Calculated properties

compound, symmetry, method, result
Ca3IBr5, Cmmm, r2SCAN+rVV10, "number of electrons in occupied 5p states per I atom 5.7; iodine 5p band centre (filled states only, valence band top at zero) -0.90 eV; number of electrons in occupied 4p states per Br atom 5.8; bromine 4p band centre (filled states only, valence band top at zero) -1.78 eV"
Bi3CuO6, "P2/m, monoclinic", r²SCAN, "number of electrons in occupied 6s states per Bi atom 1.8; bismuth 6s band centre (filled states only, valence band top at zero) -8.42 eV; number of electrons in occupied 6p states per Bi atom 1.3; bismuth 6p band centre (filled states only, valence band top at zero) -3.81 eV; number of electrons in occupied 3d states per Cu atom 9.0; copper 3d band centre (filled states only, valence band top at zero) -3.37 eV"
Mn2Co2GeSi, Pmc21, r²SCAN, number of electrons in occupied 3d states per Mn atom 5.7; band center ε_3d − EF of occupied Mn states -2.95 eV; number of electrons in occupied 3d states per Co atom 8.0; band center ε_3d − EF of occupied Co states -2.17 eV; number of electrons in occupied 4s states per Ge atom 1.5; band center ε_4s − EF of occupied Ge states -9.94 eV
Ge2Pd8S, "C2/m, monoclinic", r²SCAN, number of electrons in occupied 3p states per S atom 4.4; band center ε_3p − EF of occupied S states -5.84 eV
AuSi3SrY, "Fmmm, orthorhombic", r²SCAN, number of electrons in occupied 4d states per Y atom 2.1; band center ε_4d − EF of occupied Y states -2.40 eV; number of electrons in occupied 5d states per Au atom 9.6; band center ε_5d − EF of occupied Au states -5.94 eV; number of electrons in occupied 3p states per Si atom 3.3; band center ε_3p − EF of occupied Si states -3.52 eV
Th2OsInPb, P21/m, r²SCAN, number of electrons in occupied 5s states per In atom 1.1; band center ε_5s − EF of occupied In states -5.58 eV; number of electrons in occupied 5p states per In atom 1.9; band center ε_5p − EF of occupied In states -2.97 eV; number of electrons in occupied 6s states per Pb atom 1.6; band center ε_6s − EF of occupied Pb states -8.43 eV
C21H14N2O2, "P-1, triclinic", r2SCAN+rVV10, "number of electrons in occupied 2p states per C atom 2.8; carbon 2p band centre (filled states only, valence band top at zero) -5.27 eV; number of electrons in occupied 1s states per H atom 0.7; hydrogen 1s band centre (filled states only, valence band top at zero) -6.33 eV; number of electrons in occupied 2p states per O atom 4.4; oxygen 2p band centre (filled states only, valence band top at zero) -4.36 eV"
C10H22O2, P21/c, r2SCAN+rVV10, "number of electrons in occupied 2p states per C atom 3.1; carbon 2p band centre (filled states only, valence band top at zero) -3.83 eV; number of electrons in occupied 1s states per H atom 0.7; hydrogen 1s band centre (filled states only, valence band top at zero) -4.24 eV; number of electrons in occupied 2p states per O atom 4.8; oxygen 2p band centre (filled states only, valence band top at zero) -3.19 eV"
Co2PtSn4, "R-3m, rhombohedral", r²SCAN, number of electrons in occupied 3d states per Co atom 8.1; band center ε_3d − EF of occupied Co states -1.37 eV; number of electrons in occupied 5d states per Pt atom 9.0; band center ε_5d − EF of occupied Pt states -3.66 eV; number of electrons in occupied 5s states per Sn atom 1.4; band center ε_5s − EF of occupied Sn states -7.55 eV
CoLa8Ru2, "C2/m, monoclinic", r²SCAN, number of electrons in occupied 4d states per Ru atom 7.4; band center ε_4d − EF of occupied Ru states -2.21 eV
K4Fe4(PO4)5, Cc, r2SCAN+U, "number of electrons in occupied 2p states per O atom 5.1; oxygen 2p band centre (filled states only, valence band top at zero) -4.76 eV"
C14H12CdN4OS2, "C2/c, monoclinic", r2SCAN+rVV10, "number of electrons in occupied 2p states per N atom 3.9; nitrogen 2p band centre (filled states only, valence band top at zero) -5.05 eV; number of electrons in occupied 1s states per H atom 0.6; hydrogen 1s band centre (filled states only, valence band top at zero) -6.69 eV; number of electrons in occupied 3p states per S atom 4.4; sulfur 3p band centre (filled states only, valence band top at zero) -2.60 eV"
As2MnO7Zn, "P21/c, monoclinic", r2SCAN+U, "number of electrons in occupied 3d states per Zn atom 10; zinc 3d band centre (filled states only, valence band top at zero) -5.01 eV; number of electrons in occupied 3d states per Mn atom 5.1; manganese 3d band centre (filled states only, valence band top at zero) -2.20 eV; number of electrons in occupied 4s states per As atom 0.5; arsenic 4s band centre (filled states only, valence band top at zero) -10.11 eV"
Ag8GaIn2, "C2/m, monoclinic", r²SCAN, number of electrons in occupied 4d states per Ag atom 9.8; band center ε_4d − EF of occupied Ag states -5.13 eV; number of electrons in occupied 5s states per In atom 1.3; band center ε_5s − EF of occupied In states -5.92 eV; number of electrons in occupied 5p states per In atom 2.5; band center ε_5p − EF of occupied In states -3.48 eV
Br6InPbY, "P-31c, trigonal", r2SCAN+rVV10, "number of electrons in occupied 6s states per Pb atom 2.0; lead 6s band centre (filled states only, valence band top at zero) -7.00 eV; number of electrons in occupied 6p states per Pb atom 1.4; number of electrons in occupied 4d states per Y atom 1.7; number of electrons in occupied 5s states per In atom 1.9; indium 5s band centre (filled states only, valence band top at zero) -2.19 eV"
AgOSc3, "I4/mcm, tetragonal", r²SCAN, number of electrons in occupied 3d states per Sc atom 1.8; band center ε_3d − EF of occupied Sc states -1.88 eV; number of electrons in occupied 4d states per Ag atom 9.7; band center ε_4d − EF of occupied Ag states -5.30 eV; number of electrons in occupied 2p states per O atom 5.0; band center ε_2p − EF of occupied O states -6.86 eV
Al4Au2Ba, "Pnma, orthorhombic", r²SCAN, number of electrons in occupied 5p states per Ba atom 5.9; band center ε_5p − EF of occupied Ba states -13.52 eV; number of electrons in occupied 5d states per Au atom 9.5; band center ε_5d − EF of occupied Au states -5.82 eV; number of electrons in occupied 3p states per Al atom 2.4; band center ε_3p − EF of occupied Al states -3.55 eV
Cl2F4K2Sn, "I4/mmm, tetragonal", r²SCAN, "number of electrons in occupied 3p states per K atom 6.0; potassium 3p band centre (filled states only, valence band top at zero) -10.00 eV; number of electrons in occupied 5s states per Sn atom 0.7; tin 5s band centre (filled states only, valence band top at zero) -5.64 eV; number of electrons in occupied 5p states per Sn atom 0.8; tin 5p band centre (filled states only, valence band top at zero) -3.03 eV"
K3MgO16Ti7, "P1, triclinic", r2SCAN+U, "number of electrons in occupied 3p states per K atom 6.0; potassium 3p band centre (filled states only, valence band top at zero) -14.49 eV; number of electrons in occupied 3d states per Ti atom 2.0; titanium 3d band centre (filled states only, valence band top at zero) -5.63 eV; number of electrons in occupied 2p states per O atom 5.0; oxygen 2p band centre (filled states only, valence band top at zero) -5.01 eV"
C8H20O4P2Se5, "P-1, triclinic", r2SCAN+rVV10, "number of electrons in occupied 2p states per O atom 4.6; oxygen 2p band centre (filled states only, valence band top at zero) -5.08 eV; number of electrons in occupied 4p states per Se atom 4.2; selenium 4p band centre (filled states only, valence band top at zero) -1.92 eV"
AlPt2Sn4, "R-3m, rhombohedral", r²SCAN, number of electrons in occupied 5d states per Pt atom 9.0; band center ε_5d − EF of occupied Pt states -4.21 eV; number of electrons in occupied 3p states per Al atom 2.1; band center ε_3p − EF of occupied Al states -4.68 eV; number of electrons in occupied 5s states per Sn atom 1.4; band center ε_5s − EF of occupied Sn states -7.53 eV
RhSc6Sn2, "P-62m, hexagonal", r²SCAN, number of electrons in occupied 3d states per Sc atom 1.8; band center ε_3d − EF of occupied Sc states -1.54 eV; number of electrons in occupied 4d states per Rh atom 8.4; band center ε_4d − EF of occupied Rh states -2.88 eV; number of electrons in occupied 5s states per Sn atom 1.4; band center ε_5s − EF of occupied Sn states -7.79 eV
Ba3CaN6P2, "P-3m1, trigonal", r²SCAN, "number of electrons in occupied 5p states per Ba atom 5.9; barium 5p band centre (filled states only, valence band top at zero) -12.67 eV; number of electrons in occupied 3p states per P atom 1.6; phosphorus 3p band centre (filled states only, valence band top at zero) -4.75 eV; number of electrons in occupied 2p states per N atom 4.5; nitrogen 2p band centre (filled states only, valence band top at zero) -2.65 eV"
BiCa2Pd5, "I4mm, tetragonal", r²SCAN, number of electrons in occupied 4d states per Pd atom 9.6; band center ε_4d − EF of occupied Pd states -2.70 eV; number of electrons in occupied 6s states per Bi atom 1.8; band center ε_6s − EF of occupied Bi states -11.41 eV; number of electrons in occupied 6p states per Bi atom 3.5; band center ε_6p − EF of occupied Bi states -3.67 eV
AgCa5, "Pnma, orthorhombic", r²SCAN, number of electrons in occupied 4d states per Ag atom 9.9; band center ε_4d − EF of occupied Ag states -5.18 eV
HfNi11P, "C2/m, monoclinic", r²SCAN, number of electrons in occupied 5d states per Hf atom 3.0; band center ε_5d − EF of occupied Hf states -3.13 eV; number of electrons in occupied 3d states per Ni atom 8.8; band center ε_3d − EF of occupied Ni states -2.17 eV; number of electrons in occupied 3p states per P atom 3.8; band center ε_3p − EF of occupied P states -6.12 eV
AsN4Ti6, "Cmcm, orthorhombic", r²SCAN, number of electrons in occupied 2p states per N atom 4.2; band center ε_2p − EF of occupied N states -5.53 eV
CrIn2Ni9, "P4/mmm, tetragonal", r²SCAN, number of electrons in occupied 3d states per Cr atom 5.1; band center ε_3d − EF of occupied Cr states -2.54 eV; number of electrons in occupied 3d states per Ni atom 8.9; band center ε_3d − EF of occupied Ni states -1.87 eV; number of electrons in occupied 5s states per In atom 1.3; band center ε_5s − EF of occupied In states -6.76 eV
AgCrS4Ti, "P1, triclinic", r²SCAN, "number of electrons in occupied 4d states per Ag atom 9.8; silver 4d band centre (filled states only, valence band top at zero) -3.35 eV; number of electrons in occupied 3d states per Cr atom 4.7; chromium 3d band centre (filled states only, valence band top at zero) -2.23 eV; number of electrons in occupied 3d states per Ti atom 2.6; titanium 3d band centre (filled states only, valence band top at zero) -3.10 eV"
ordered Ba3Sb0.5P1.5, "P21/m, monoclinic", r2SCAN+rVV10, "number of electrons in occupied 5p states per Ba atom 6.0; barium 5p band centre (filled states only, valence band top at zero) -13.44 eV; number of electrons in occupied 5s states per Sb atom 1.8; antimony 5s band centre (filled states only, valence band top at zero) -7.79 eV; number of electrons in occupied 5p states per Sb atom 5.0; antimony 5p band centre (filled states only, valence band top at zero) -0.98 eV"
Fr2NaAs, P63/mmc, r2SCAN+rVV10, "number of electrons in occupied 4s states per As atom 1.8; arsenic 4s band centre (filled states only, valence band top at zero) -8.58 eV; number of electrons in occupied 4p states per As atom 4.7; arsenic 4p band centre (filled states only, valence band top at zero) -0.40 eV"
AgNp3O12Rb4, "Im-3m, cubic", r2SCAN+U, number of electrons in occupied 4p states per Rb atom 5.9; band center ε_4p − EF of occupied Rb states -9.08 eV; number of electrons in occupied 4d states per Ag atom 9.6; band center ε_4d − EF of occupied Ag states -2.42 eV; number of electrons in occupied 6d states per Np atom 1.7; band center ε_6d − EF of occupied Np states -3.39 eV